Sr3Pb3Sn2O2 (space group No. 166), SL with (m, n) = (2, 2)
functional: HISS
N(E) within ~0.4 eV of E_F: 0.223 states/eV per atom